Calculations on La₃Fe₅GeO₁₄ (P3) with PBE+U yield a net magnetic moment of 0.22 μB/atom.